First-principles data

CaCd3O4 (Pm-3m, #221) by r2SCAN meta-GGA -> volume per atom 13.2 A^3/atom
Mn2VSn (Fm-3m, #225) by r2SCAN meta-GGA -> R at λ = 450 nm 52 %, R at λ = 550 nm 53 %, R at λ = 633 nm 58 %, R at λ = 650 nm 58 %
Sc3CS2 (Immm, #71) by r2SCAN meta-GGA -> interband contribution to ε2 at 3 eV 7.5, interband contribution to ε2 at 5 eV 7.5
RaAu2F12 (P-4m2, #115) by r²SCAN+rVV10 -> formation energy per atom -1.71 eV per atom